Computed values

DFT (LDA) run on TiVO4 (Pmn21) (remark: doubtful: it includes the strain energy of another functional's geometry) finished: formation energy per atom = -2.97 eV per atom